DFT results

| Formula | Functional | Remark | Highest-frequency Γ mode without LO–TO splitting [cm⁻¹] |
|---|---|---|---|
| WC-type CMo | PET-OMAD-S (machine-learned potential) | without LO-TO splitting | 589 |